DFT results

- PuRu3C (Pm-3m): r²SCAN DOS at the Fermi level (SOC included) 0.35 per eV per atom
- Zr6CuSb2 (P-62m): r²SCAN ρλ product along the least favorable axis 46.4 ×10⁻¹⁶ Ω m²
- Pb6(BAs4O16)(AsO4) (P-4): r²SCAN electron density-of-states effective mass 1.6 m_e, effective density of states in the conduction band at 300 K 4.9e+19 cm⁻³, CB1–CB2 separation 0.05 eV, effective mass of holes 4.2 m_e, effective hole mass for density of states calculations 6.7 m_e, effective valence band density of states (300 K) 4.3e+20 cm⁻³
- C6H10Br2Cl2CuN8 (P2_1/c): r2SCAN+rVV10 convex hull distance ΔE_hull 336 meV atom⁻¹, cohesive energy per atom 4.12 eV atom⁻¹, mass density 2.42 g/cm3
- C13H10N2O6 (P-1): HSE06 calculated smallest direct gap 3.33 eV, bandgap calculated with spin–orbit coupling (SOC) 3.19 eV
- MgHfCoIr (F-43m): r²SCAN spectral reflectance R(λ) at 450 nm 42 %, spectral reflectance R(λ) at 550 nm 51 %, spectral reflectance R(λ) at 633 nm 48 %, spectral reflectance R(λ) at 650 nm 49 %
- FePt2Sn4 (R-3m): r²SCAN average volume per atom 21.0 Å3/atom
- Na2Ag2NiCl6 (C2/m): r2SCAN+U+rVV10 splitting between the top valence band and the next same-spin band 0.00 eV